Simulation summary

Formula & Space group & System & Functional & Remark & Result \\
\hline
zincblende gallium arsenide & F-43m & defect pair of a gallium antisite on the arsenic site and a gallium antisite on the arsenic site, charge +1, spin 1/2, about Cs symmetry, nucleus: Ga with 3 As at 2.45 to 2.54 Å and 1 Ga at 2.56 Å, 5.14 Å from the atom with the most spin & HSE06 & the ground state is unsure & net spin on the atom (in its Voronoi cell) -0.010 electrons; net s spin on the atom (in its PAW sphere) -0.002 electrons; net p spin on the atom (in its PAW sphere) -0.006 electrons \\
3C-gallium phosphide & - & hafnium replacing gallium, charge -1, spin 1, about C3v symmetry, nucleus: Ga with 4 P at 2.35 to 2.36 Å, 7.73 Å from the atom with the most spin, mean of 6 alike & HSE06 & - & net spin on the atom (in its Voronoi cell) 0.005 electrons; net s spin on the atom (in its PAW sphere) 0.001 electrons; net p spin on the atom (in its PAW sphere) 0.001 electrons; net d spin on the atom (in its PAW sphere) 0.001 electrons \\
monoclinic ZrO2 & P21/c & Os on Zr's site, charge +3, spin 1/2, about C1 symmetry, nucleus: Os with 7 O at 1.82 to 2.20 Å, part of the defect and with the most spin & PBEsol on HSE06 geometries & - & net spin on the atom (in its Voronoi cell) 0.560 electrons \\
rutile (titanium dioxide) & - & chromium replacing titanium, charge 0, spin 1, about C2 symmetry, nucleus: Cr with 6 O at 1.76 to 2.08 Å, part of the defect and with the most spin & r2SCAN on HSE06 geometries & - & net spin on the atom (in its Voronoi cell) 1.974 electrons \\
germanium-I & - & substitutional gold impurity, at the measured lattice, charge 0, spin 1/2, about Cs symmetry, nucleus: Ge with 4 Ge at 2.45 to 2.49 Å, 4.55 Å from the atom with the most spin, mean of 2 alike & r2SCAN on HSE06 geometries & sensitive to the k-mesh & net spin on the atom (in its Voronoi cell) 0.015 electrons \\
ZrSiO4 & I41/amd & P on Si's site next to interstitial H, charge -1, spin 1/2, about C1 symmetry, nucleus: Zr with 8 O at 2.20 to 2.36 Å, with the most spin & r2SCAN on HSE06 geometries & this charge is never the stable one & net spin on the atom (in its Voronoi cell) 0.627 electrons \\
HfZrO4 & Pc & Co on Hf's site, polar orthorhombic phase, Hf and Zr in alternate (001) planes, charge +1, spin 1, about C1 symmetry, nucleus: Zr with 7 O at 2.08 to 2.29 Å, 3.63 Å from the atom with the most spin & HSE06 & a lower, rearranged state exists; the ground state is unsure & net spin on the atom (in its Voronoi cell) 0.003 electrons; net s spin on the atom (in its PAW sphere) 0.001 electrons; net p spin on the atom (in its PAW sphere) 0.001 electrons; net d spin on the atom (in its PAW sphere) 0.001 electrons \\
A-lanthana & - & tin replacing lanthanum, charge -2, spin 1/2, about C1 symmetry, nucleus: La with 7 O at 2.34 to 3.05 Å, 3.67 Å from the atom with the most spin & HSE06 & this charge is never the stable one & net spin on the atom (in its Voronoi cell) 0.047 electrons; net s spin on the atom (in its PAW sphere) 0.001 electrons; net p spin on the atom (in its PAW sphere) 0.002 electrons; net d spin on the atom (in its PAW sphere) 0.012 electrons; net f spin on the atom (in its PAW sphere) 0.005 electrons \\
beta-gallium(III) oxide & C2/m & defect pair of lithium replacing gallium and chlorine replacing oxygen, charge 0, spin 1/2, on the Ga site with 4 O at a mean 1.84 Å and the O site with 3 Ga at a mean 1.91 Å, about C1 symmetry, nucleus: Ga with 4 O at 1.83 to 1.86 Å, 3.28 Å from the atom with the most spin & r2SCAN on HSE06 geometries & - & net spin on the atom (in its Voronoi cell) -0.002 electrons \\
α-aluminum oxide & - & rhodium replacing aluminum, charge -3, spin 1/2, about C1 symmetry, nucleus: Rh with 3 O at 2.05 to 2.12 Å and 1 Al at 2.29 Å, part of the defect and with the most spin & DD-PBE0 on HSE06 geometries & this charge is never the stable one & net spin on the atom (in its Voronoi cell) 0.864 electrons \\
alpha-quartz SiO2 & P3221 & Al on Si's site next to interstitial Li, charge +1, spin 1/2, about C1 symmetry, nucleus: Si with 4 O at 1.59 to 1.69 Å, 1.69 Å from the atom with the most spin & PBEsol on HSE06 geometries & HSE06, which gave the structure, may spread the hole too far & net spin on the atom (in its Voronoi cell) -0.009 electrons \\
baddeleyite-type hafnia & - & defect pair of tin replacing hafnium and carbon replacing oxygen, charge -1, spin 1/2, on the O site with 4 Hf at a mean 2.20 Å, about C1 symmetry, nucleus: Hf with 6 O at 2.05 to 2.28 Å and 1 C at 2.31 Å, 2.31 Å from the atom with the most spin & PBEsol on HSE06 geometries & this charge is never the stable one & net spin on the atom (in its Voronoi cell) 0.067 electrons \\